Computed values

Within DFT-LDA, Ta₅NbC₃ (Cm) (remark: doubtful: it includes the strain energy of another functional's geometry) is found to have an energy of mixing ΔE_mix (reference states: Nb₂C and Ta₂C, both in space group P3̄1m) of -0.623 meV atom⁻¹.